Calculated properties

r2SCAN+rVV10 predicts that the reaction SiH2Cl* → SiHCl* + H* (decomposition of an adsorbed fragment; the group's H moves to a surface Si atom that is three or more bonds from its site, and its Si atom bonds to a surface Si atom that is two bonds from its site) at the two atoms of one dimer (Si-SiH2Cl and Si-Cl) on Si(001)-2×1 surface with a single subsurface Ge atom beneath the reactive site, otherwise clean (lateral cell area of 2.36 nm²) (remark: not checked against measurements; a bare dimer is flat rather than buckled in some state; the reference surface relaxed to a lower form) has a ΔrE of -0.64 eV.
RPBE//rev-vdW-DF2 gives the step CH3CH2OH* → CH2CH2OH* + H* on hfac-precovered Ru(0001) (1.3 hfac/nm²) (1.59 nm² cell, hfac: hexafluoroacetylacetonate) (remark: not checked against measurements) a reaction energy at infinite separation of the adsorbed species of 0.23 eV.
RPBE//rev-vdW-DF2 gives the surface step AlCl3* + CuI* → AlCl3I* + Cu* on the Al/Cu-terminated (001) surface of η2-CuAl, indexed with b < c < a (remark: this method puts whole depositions too far uphill) a reaction energy at infinite separation of the adsorbed species of 0.91 eV.
rev-vdW-DF2 predicts that the conversion of adsorbed CpIr(cod) plus adsorbed O into adsorbed CpIr(cyclo[CCH2CH2CHCHCH2CH2CH]) plus adsorbed OH on iridium (100) (cod: 1,5-cyclooctadiene) (remark: this method puts whole depositions too far uphill; an adsorbate's ring lies on the surface, and has nearly left its metal) has a reaction energy at infinite separation of the adsorbed species of -3.37 eV.
rev-vdW-DF2 gives the reaction SiHI3* → SiHI2* + I* on Mo/Si-terminated tetragonal MoSi2(110) (remark: not checked against measurements) a reaction energy at infinite separation of the adsorbed species of -0.62 eV.
rev-vdW-DF2 gives the reaction MoO2Br2* + Si* → MoO2Br* + SiBr* on Si-terminated Mo5Si3(110) (remark: this method puts whole depositions too far uphill) a reaction energy at infinite separation of the adsorbed species of -0.52 eV.
PBE0-D3(BJ) on r2SCAN+rVV10 geometries predicts that the reaction Si-H + HBr → Si-Br + H2 of one molecule with one Si-H bond in amorphous Si:H at 10 at.% H concentration (cell composition H12Si108) (minimum encountered when sampling such bonds) (remark: the same calculation in r2SCAN+rVV10 missed its lab check on reaction energies; a learned potential made the glass; some cells of the glass have a lower form) has an energy change on reaction (starting from the free gas and the empty glass, by-product lost to the gas phase, negative if energetically favoured) of -1.07 eV.
RPBE//rev-vdW-DF2 gives the reaction Rh(Cp)* + O* → Rh* + cyclo[CH(O)CHCHCHCH]* on Rh(100) (remark: this method puts whole depositions too far uphill) a reaction energy at infinite separation of the adsorbed species of 0.89 eV.
RPBE//rev-vdW-DF2 gives the TiSi2(111) surface reaction SiH3Cl* → SiH3* + Cl* (C54 structure, Si-terminated slab, 5.9 at./nm² of preadsorbed I) (lateral cell area: 1.36 nm²) (remark: not checked against measurements; the surface itself rearranges; the layer has a lower arrangement that the search missed) a reaction energy at infinite separation of the adsorbed species of 0.54 eV.
RPBE//rev-vdW-DF2 predicts that the reaction Al(CH3)3Cl* → Al(CH3)3* + Cl* on Al-terminated D023-ZrAl3(110) (remark: this method puts whole depositions too far uphill) has a reaction energy at infinite separation of the adsorbed species of -0.41 eV.
r2SCAN+rVV10 gives the ligand transfer F* + SiCl(CH3)3 → Cl* + SiF(CH3)3, which hands Cl to a top Al atom (originally bonded to 3 O and 3 F) on F-terminated α-Al2O3(0001) (15.3 F/nm²) (A = 1.37 nm² per surface cell) (remark: not checked against measurements; a surface atom is also pulled from its site) an E(adsorbed products) − E(separated reactants) of 1.50 eV.
RPBE//r2SCAN+rVV10 gives the reaction Cl* + H* → HCl(g) (recombinative desorption) at two top atoms that face each other across a trough (Ge-Cl and Ge-H) on otherwise hydrogen-terminated Ge(110) surface (lateral cell area of 1.36 nm²) (remark: not checked against measurements) an energy of reaction to the separated products of 1.77 eV.
optB88-vdW//rev-vdW-DF2 predicts that the reaction SiBr2CH3* → CH3* + SiBr2* on Si-terminated ZrSi2(021) (axes c < a < b) (remark: not checked against measurements) has a reaction energy at infinite separation of the adsorbed species of -0.19 eV.
optB88-vdW//rev-vdW-DF2 predicts that the reaction Co(tmeda)Cl2* + Si* → Co(tmeda)Cl* + SiCl* on Co/Si-terminated CoSi2(110) (tmeda: tetramethylethylenediamine) (remark: this method puts whole depositions too far uphill) has a reaction energy at infinite separation of the adsorbed species of -0.91 eV.
r2SCAN+rVV10//rev-vdW-DF2 predicts that the reaction Si2H6* → 2 SiH3* on Ni/Si-terminated NiSi(111) precovered with 1.7 CH2CHCH2 per nm² (1.16 nm² cell) (remark: not checked against measurements; an adsorbed state may be short-lived; it may split as it lands) has a reaction energy at infinite separation of the adsorbed species of -1.57 eV.
HSE06-D3(BJ)//r2SCAN+rVV10 gives the ligand transfer O* + MoF6 → O-MoF5* + F*, which hands F to a top Ti atom (originally bonded to 5 O) on clean (110) facet of rutile-structured TiO2 (A = 1.15 nm² per surface cell) (remark: not checked against measurements; sensitive to the slab's thickness) a reaction energy from the separated reactants to the product of -1.95 eV and a reaction energy from the separated reactants to the product, at the best site found of -2.26 eV.
optB88-vdW//rev-vdW-DF2 gives the reaction SiHCl3* → SiHCl2* + Cl* on Si-terminated Mo3Si(110) precovered with 8.9 Cl per nm² (1.35 nm² cell) (remark: not checked against measurements; the layer rearranges into a higher form than its reference, and a lower one may exist) a reaction energy at infinite separation of the adsorbed species of 2.27 eV.
RPBE//r2SCAN+rVV10 gives the etch step (*P)2(*PCl)GaCl → the surface without it + GaCl(g) (GaCl leaving; once the site has reacted with 1 Cl2) on bare GaP(110) surface (A = 1.25 nm² per surface cell) (remark: not checked against measurements; it's only for a move to another site) a surface reaction energy before product desorption of 1.26 eV.
optB88-vdW//rev-vdW-DF2 predicts that the reaction HfF2* → HfF* + F* on Si-terminated HfSi(210) (axes b < c < a) (remark: this method puts whole depositions too far uphill) has a reaction energy at infinite separation of the adsorbed species of 0.95 eV.
r2SCAN+rVV10 gives the reaction O-Y(MeCp)2* + H2O → O-Y(MeCp)(OH)* + MeCpH (co-reactant's ligand exchange; following O-H* + Y(MeCp)3 → O-Y(MeCp)2* + MeCpH; the grafted Y is bonded to one O and one OH of the surface) on OH-terminated α-cristobalite SiO2(101) with 4.9 OH nm⁻² as single silanols (lateral cell size 1.63 nm²) (remark: not checked against measurements) an E_rxn (non-interacting reactants to non-interacting products) of 0.81 eV, a ΔE_rxn (separated reactants → separated products, best site found) of -0.03 eV, an energy change on going from infinitely separated reactants to surface-bound products, before any desorb of -0.48 eV and a volatile by-product desorption energy of 1.29 eV.
r2SCAN on r2SCAN+rVV10 geometries predicts that the reaction Ti-O + H2 → Ti-H + H-O of one molecule with one Ti-O bond in amorphous SrTiO3 (at one 1.79 Å bond picked for a low transition state, with the attacked Ti bonded to 5 O, and the leaving O to 1 Ti and 3 Sr at angles of 108°, 119° and 131° to the bond) (remark: the same calculation in r2SCAN+rVV10 missed its lab check on reaction energies; a learned potential made the glass; other bonds change too; the search is unsure in glasses with a metal; reducing the cations instead may be far more favourable; the attacked bond doesn't fully break) has a ΔrE relative to the infinitely separated molecule and glass, negative if exoergic of 0.38 eV.
RPBE//rev-vdW-DF2 predicts that CH3CH2CH2CH* → CH3CH2CH2C* + H* on Al/Ru-terminated RuAl(110) (remark: not checked against measurements) has a reaction energy at infinite separation of the adsorbed species of -0.74 eV.
optB88-vdW//rev-vdW-DF2 predicts that the surface reaction Al(CH2CHCH2)(CH3)2_ads → Al(CH3)2_ads + CH2CHCH2_ads on NiAl(100), Al termination (remark: this method puts whole depositions too far uphill) has a reaction energy at infinite separation of the adsorbed species of -0.54 eV.
rev-vdW-DF2 gives the surface reaction SiCl(CH3)3_ads → SiCl(CH3)2_ads + CH3_ads over Cu(111) (remark: not checked against measurements) a reaction energy at infinite separation of the adsorbed species of 0.53 eV.
optB88-vdW//rev-vdW-DF2 predicts that the elementary step CH2CHCH2(ads) → CH2CHCH(ads) + H(ads) on SiCl-precovered (5.7 nm⁻²) δ-Ni2Si(100) with Ni termination, indexed in the b < a < c setting (lateral cell area: 1.05 nm²) (remark: not checked against measurements; the layer rearranges into a higher form than its reference, and a lower one may exist) has a reaction energy at infinite separation of the adsorbed species of 0.50 eV.
r2SCAN+rVV10 predicts that the reaction Mg-O + NH3 → Mg-NH2 + H-O of one molecule with one Mg-O bond in amorphous CaMgSi2O6 (at one 2.01 Å bond picked for a low transition state, with the attacked Mg bonded to 4 O, and the leaving O to 1 Si, 2 Mg and 1 Ca at angles of 87°, 113° and 126° to the bond) (remark: this method missed its lab check on reaction energies; a learned potential made the glass; other bonds change too; the search is unsure in glasses with a metal) has a ΔrE relative to the infinitely separated molecule and glass, negative if exoergic of 0.23 eV.
PBE0-D3(BJ) on r2SCAN+rVV10 geometries predicts that the reaction Si-O + NH3 → Si-NH2 + H-O of one molecule with one Si-O bond in a-Hf2Si2O5N2 (at one Si–O bond, 1.59 Å long, picked to give a low transition state, the attacked Si bound to 3 O and 1 N and the leaving O bound to 1 Si and 1 Hf at 132° to the bond) (remark: the same calculation in r2SCAN+rVV10 missed its lab check on reaction energies; a learned potential made the glass; other bonds change too; the search is unsure in glasses with a metal) has a ΔrE relative to the infinitely separated molecule and glass, negative if exoergic of -0.19 eV.
RPBE//r2SCAN+rVV10 predicts that the reaction N-H* + WF6 → N-WF5* + HF (first ligand exchange) on NH2/NH-terminated β-Si3N4(10-10) (4.5 and 4.5 nm⁻², respectively) (lateral cell size 1.32 nm²) (remark: not checked against measurements; other bonds change too) has an E_rxn (non-interacting reactants to non-interacting products) of -0.06 eV, an energy change on going from infinitely separated reactants to surface-bound products, before any desorb of -0.31 eV and a volatile by-product desorption energy of 0.25 eV.
rev-vdW-DF2//r2SCAN+rVV10 predicts that the etch step *OH + *OH → *O + H2O(g) (H2O forming from OH and a neighbouring OH; once the site has reacted with 2 HF) on adsorbate-free rutile SnO2(110) (1.29 nm² slab model) (remark: not checked against measurements; other bonds change too; sensitive to the slab's thickness; the initial surface may have a lower form) has a reaction energy (to the separated products, at the best site found) of 1.96 eV.
HSE06-D3(BJ)//r2SCAN+rVV10 predicts that the etch step (*Si)CH3 → *SiH + CH2(g) (CH2 leaving; once the site has reacted with 2 H2) on H-terminated 4H-SiC(000-1) (one H per surface C atom) (0.98 nm² slab model) (remark: r2SCAN+rVV10 missed its lab check on desorption; may include the relief of strain in an etched pit; on the hexagonally stacked one of this polytype's two terraces) has a ΔEr (final state: separated products) of 4.54 eV.
rev-vdW-DF2//r2SCAN+rVV10 predicts that the etch step COF2(g) → COF (on 1 In and 1 O) + F (on 2 In), with the surface's In-O parted (COF2 breaking its C-F bond) on pristine (111) facet of bixbyite-phase In2O3 (1.78 nm² slab model) (remark: not checked against measurements) has a reaction energy from separated reactants to product of -2.04 eV.
r2SCAN+rVV10 gives the etch step (*C)2(*CH)CH + F2(g) → (*C)(*CH)CHF + *CF (F2 breaking the C-C back bond) on dimerized diamond(100)-(2×1) surface with a full monolayer of H, one per dimer atom (A = 1.01 nm² per surface cell) (remark: not checked against measurements; other bonds change too) a reaction energy from the separated reactants to the product of 0.49 eV.